Computed values

compound  case  functional  remark  result
amorphous multicomponent oxide with In, Ga and Zn cations in a mole ratio of 1:3:2  In atom (bonded to 4 O; to 5 O without the defect; 2.63 Å from the defect) at interstitial H (charge -1; as a hydroxyl; nearest metals Ga at 2.4 Å, Zn at 2.5 Å, In at 2.6 Å, Zn at 2.8 Å and Zn at 2.8 Å)  r²SCAN  such values missed their lab check, which had only other elements; a learned potential made the glass; metals trap two of the electrons, and in HSE06 such forms are almost never as stable as charge +1  ¹¹⁵In nuclear quadrupole coupling constant (C_Q) -262 MHz; quadrupole asymmetry parameter η 0.89
amorphous In-Zn oxide (In:Zn = 5:1)  In atom (bonded to 6 O at 2.09 to 2.43 Å), defect-free, quenched sample 4  r2SCAN with semicore states  such values missed their lab check, which had only other elements; a learned potential made the glass  ¹¹⁵In nuclear quadrupole coupling constant (C_Q) 104 MHz
amorphous In2O3  In atom (bonded to 6 O; 3.95 Å from the defect) at an O vacancy (charge +2; the missing O was bonded to 3 In; nearest metals In at 2.2 Å, In at 2.3 Å, In at 2.4 Å, In at 3.1 Å and In at 3.2 Å)  HSE06 on r2SCAN geometries  such values missed their lab check, which had only other elements; a learned potential made the glass  ¹¹⁵In nuclear quadrupole coupling constant (C_Q) -210 MHz
amorphous multicomponent oxide with In, Ga and Zn cations in a mole ratio of 2:3:1  In atom (bonded to 4 O and 1 H; to 5 O without the defect; 1.96 Å from the defect) at interstitial H (charge -1; as H on metal; nearest metals Ga at 1.6 Å, In at 2.0 Å, Zn at 3.0 Å, Ga at 3.1 Å and In at 3.5 Å)  r²SCAN  such values missed their lab check, which had only other elements; a learned potential made the glass; usually not the lowest form at this charge; includes a lasting rearrangement of the glass  ¹¹⁵In nuclear quadrupole coupling constant (C_Q) 253 MHz; quadrupole asymmetry parameter η 0.51
amorphous multicomponent oxide with In, Ga and Zn cations in a mole ratio of 3:2:1  In atom (bonded to 5 O; to 6 O without the defect; 3.65 Å from the defect) at interstitial H (charge -1; as H on metal; nearest metals Ga at 1.7 Å, Ga at 1.9 Å, Ga at 2.8 Å, Ga at 2.9 Å and In at 3.3 Å)  LAK on r2SCAN geometries  such values missed their lab check, which had only other elements; a learned potential made the glass; usually not the lowest form at this charge  ¹¹⁵In nuclear quadrupole coupling constant (C_Q) 202 MHz
amorphous multicomponent oxide with In, Ga and Zn cations in a mole ratio of 10:1:1  In atom (bonded to 5 O; 3.50 Å from the defect) at an O vacancy with one H 2.5 Å away (charge -1; as H on metal; the missing O was bonded to 2 In and 1 Ga; the metals nearest to the vacant site are In at 1.4 Å, Ga at 1.6 Å, In at 2.2 Å, In at 3.2 Å and In at 3.5 Å)  LAK on r2SCAN geometries  such values missed their lab check, which had only other elements; a learned potential made the glass; metals trap two of the electrons, and in HSE06 such forms are almost never as stable as charge +1  ¹¹⁵In nuclear quadrupole coupling constant (C_Q) -213 MHz
amorphous indium gallium oxide with an atomic In:Ga ratio of 1:1  In atom (bonded to 5 O; to 6 O without the defect; 3.05 Å from the defect) at an O vacancy with one H 3.2 Å away (charge -1; as H on metal; the missing O was bonded to 3 In and 1 Ga; the metals nearest to the vacant site are Ga at 1.7 Å, In at 1.8 Å, In at 2.5 Å, Ga at 3.6 Å and Ga at 3.7 Å)  HSE06 on r2SCAN geometries  such values missed their lab check, which had only other elements; a learned potential made the glass; metals trap two of the electrons, and in HSE06 such forms are almost never as stable as charge +1  ¹¹⁵In nuclear quadrupole coupling constant (C_Q) -186 MHz
amorphous indium gallium oxide with an atomic In:Ga ratio of 2:1  In atom (bonded to 6 O at 2.13 to 2.43 Å), sample 8, generated by quenching, no defect introduced  r2SCAN with semicore states  such values missed their lab check, which had only other elements; a learned potential made the glass  ¹¹⁵In nuclear quadrupole coupling constant (C_Q) 279 MHz
amorphous In-Zn oxide (In:Zn = 2:1)  In atom (bonded to 5 O; 2.59 Å from the defect) at interstitial H (charge +1; as a hydroxyl; nearest metals Zn at 2.3 Å, In at 2.6 Å, In at 2.7 Å, In at 2.7 Å and In at 2.8 Å)  LAK on r2SCAN geometries  such values missed their lab check, which had only other elements; a learned potential made the glass; the structure isn't a minimum in HSE06  ¹¹⁵In nuclear quadrupole coupling constant (C_Q) 129 MHz
amorphous multicomponent oxide with In, Ga and Zn cations in a mole ratio of 5:1:6  In atom (bonded to 5 O; 2.98 Å from the defect) at interstitial H (charge +1; as a hydroxyl; nearest metals Zn at 2.4 Å, Zn at 2.4 Å, In at 2.6 Å, Ga at 2.7 Å and In at 2.9 Å)  r²SCAN  such values missed their lab check, which had only other elements; a learned potential made the glass  ¹¹⁵In nuclear quadrupole coupling constant (C_Q) 199 MHz; quadrupole asymmetry parameter η 0.32
amorphous In-Ga-Zn oxide (In:Ga:Zn = 4:2:3)  In atom (bonded to 6 O; 3.79 Å from the defect) at an O vacancy holding one H (charge -1; as H on metal; the missing O was bonded to 1 In, 1 Ga and 2 Zn; nearest metals Zn at 1.6 Å, Ga at 1.7 Å, Zn at 2.0 Å, In at 2.6 Å and Zn at 3.2 Å)  HSE06 on r2SCAN geometries  such values missed their lab check, which had only other elements; a learned potential made the glass; it may ionize in a larger cell; metals trap two of the electrons, and in HSE06 such forms are almost never as stable as charge +1  ¹¹⁵In nuclear quadrupole coupling constant (C_Q) -201 MHz
amorphous multicomponent oxide with In, Ga and Zn cations in a mole ratio of 3:1:1  In atom (bonded to 5 O at 2.07 to 2.20 Å), sample 6, generated by quenching, no defect introduced  LAK on r2SCAN geometries  such values missed their lab check, which had only other elements; a learned potential made the glass  ¹¹⁵In nuclear quadrupole coupling constant (C_Q) 216 MHz
amorphous multicomponent oxide with In, Ga and Zn cations in a mole ratio of 1:1:2  In atom (bonded to 6 O at 2.10 to 2.54 Å), sample 7, generated by quenching, no defect introduced  r2SCAN with semicore states  such values missed their lab check, which had only other elements; a learned potential made the glass  ¹¹⁵In nuclear quadrupole coupling constant (C_Q) -261 MHz
amorphous In-Zn oxide (In:Zn = 1:1)  In atom (bonded to 5 O at 2.08 to 2.20 Å), defect-free, quenched sample 6  LAK on r2SCAN geometries  such values missed their lab check, which had only other elements; a learned potential made the glass; the sign means little, as η is near 1  ¹¹⁵In nuclear quadrupole coupling constant (C_Q) 143 MHz
amorphous indium gallium oxide with an atomic In:Ga ratio of 3:1  In atom (neighbours O at 2.05, 2.08, 2.11, 2.13 and 2.33 Å; nearest metal Ga at 2.99 Å; 3.94 Å from the defect) at interstitial H (charge +1; as a hydroxyl; nearest metals In at 2.4 Å, In at 2.6 Å, In at 2.6 Å, In at 2.8 Å and In at 2.9 Å)  r²SCAN  such values missed their lab check, which had only other elements; a learned potential made the glass  ¹¹⁵In nuclear quadrupole coupling constant (C_Q) 205 MHz; quadrupole asymmetry parameter η 0.50
amorphous multicomponent oxide with In, Ga and Zn cations in a mole ratio of 2:1:3  In atom (bonded to 5 O; to 6 O without the defect; 2.62 Å from the defect) at an O vacancy (charge +2; the missing O was bonded to 1 In, 1 Ga and 2 Zn; nearest metals Zn at 2.2 Å, Ga at 2.3 Å, Zn at 2.4 Å, In at 2.6 Å and Zn at 3.4 Å)  LAK on r2SCAN geometries  such values missed their lab check, which had only other elements; a learned potential made the glass  ¹¹⁵In nuclear quadrupole coupling constant (C_Q) 189 MHz
amorphous multicomponent oxide with In, Ga and Zn cations in a mole ratio of 2:1:2  In atom (bonded to 5 O; 2.96 Å from the defect) at interstitial H (charge -1; as H on metal; nearest metals Zn at 1.7 Å, Zn at 1.8 Å, In at 3.0 Å, Ga at 3.0 Å and In at 3.2 Å)  LAK on r2SCAN geometries  such values missed their lab check, which had only other elements; a learned potential made the glass; usually not the lowest form at this charge; the sign means little, as η is near 1  ¹¹⁵In nuclear quadrupole coupling constant (C_Q) 192 MHz
amorphous In-Ga-Zn oxide (In:Ga:Zn = 1:3:6)  In atom (with a share of the trapped electrons; neighbours O at 2.18, 2.18, 2.28 and 2.34 Å; nearest metal In at 3.16 Å; 2.04 Å from the defect) at an O vacancy (charge 0; the missing O was bonded to 3 In and 1 Zn; nearest metals In at 2.0 Å, Zn at 2.4 Å, In at 2.5 Å, In at 2.5 Å and In at 3.0 Å)  LAK on r2SCAN geometries  such values missed their lab check, which had only other elements; a learned potential made the glass; it may ionize in a larger cell; the sign means little, as η is near 1  ¹¹⁵In nuclear quadrupole coupling constant (C_Q) 185 MHz; quadrupole asymmetry parameter η 0.92
amorphous indium zinc oxide with an atomic In:Zn ratio of 1:2  In atom (bonded to 4 O and 1 H; to 5 O without the defect; 1.95 Å from the defect) at an O vacancy holding two H (charge +2; as one H on metal and a hydroxyl; the missing O was bonded to 2 In and 2 Zn; nearest metals Zn at 1.9 Å, In at 2.4 Å, Zn at 2.7 Å, In at 2.7 Å and Zn at 3.1 Å)  LAK on r2SCAN geometries  such values missed their lab check, which had only other elements; a learned potential made the glass  ¹¹⁵In nuclear quadrupole coupling constant (C_Q) 263 MHz
amorphous multicomponent oxide with In, Ga and Zn cations in a mole ratio of 5:1:3  In atom (bonded to 6 O; 2.62 Å from the defect) at two interstitial H from a split H2 (charge 0; as one H on metal and a hydroxyl; the metals nearest to either H are Zn at 1.7 Å, Zn at 2.0 Å, In at 2.5 Å, In at 2.6 Å and In at 2.6 Å)  r²SCAN  such values missed their lab check, which had only other elements; a learned potential made the glass; the sign means little, as η is near 1  ¹¹⁵In nuclear quadrupole coupling constant (C_Q) -189 MHz; quadrupole asymmetry parameter η 0.93
amorphous multicomponent oxide with In, Ga and Zn cations in a mole ratio of 1:4:1  In atom (with a share of the trapped electrons; neighbours O at 2.03, 2.14 and 2.19 Å; nearest metal Ga at 2.53 Å; 3.4 Å from the defect) at interstitial H (charge -1; as a hydroxyl; nearest metals Ga at 2.5 Å, Ga at 2.7 Å, In at 2.7 Å, In at 2.7 Å and Zn at 2.8 Å)  r²SCAN  such values missed their lab check, which had only other elements; a learned potential made the glass; metals trap two of the electrons, and in HSE06 such forms are almost never as stable as charge +1; includes a lasting rearrangement of the glass  ¹¹⁵In nuclear quadrupole coupling constant (C_Q) -414 MHz; quadrupole asymmetry parameter η 0.71
a-InGaZnO4 cooled at a rate of 3 × 10¹² K/s  In atom (bonded to 6 O at 2.07 to 2.35 Å), sample 6, generated by quenching, no defect introduced  r2SCAN with semicore states  such values missed their lab check, which had only other elements; a learned potential made the glass  ¹¹⁵In nuclear quadrupole coupling constant (C_Q) -256 MHz
amorphous indium gallium oxide with an atomic In:Ga ratio of 1:2  In atom (bonded to 5 O; to 6 O without the defect; 2.30 Å from the defect) at an O vacancy with one H 2.7 Å away (charge -1; as H on metal; the missing O was bonded to 1 In and 2 Ga; the metals nearest to the vacant site are Ga at 0.8 Å, In at 2.3 Å, Ga at 2.8 Å, Ga at 3.2 Å and Ga at 3.5 Å)  HSE06 on r2SCAN geometries  such values missed their lab check, which had only other elements; a learned potential made the glass; metals trap two of the electrons, and in HSE06 such forms are almost never as stable as charge +1; the sign means little, as η is near 1  ¹¹⁵In nuclear quadrupole coupling constant (C_Q) -164 MHz
amorphous multicomponent oxide with In, Ga and Zn cations in a mole ratio of 4:1:1  In atom (bonded to 5 O and 1 H; to 6 O without the defect; 1.84 Å from the defect) at interstitial H (charge -1; as H on metal; nearest metals Zn at 1.8 Å, In at 1.8 Å, Zn at 3.2 Å, Ga at 3.4 Å and Ga at 3.7 Å)  LAK on r2SCAN geometries  such values missed their lab check, which had only other elements; a learned potential made the glass; usually not the lowest form at this charge; includes a lasting rearrangement of the glass  ¹¹⁵In nuclear quadrupole coupling constant (C_Q) 192 MHz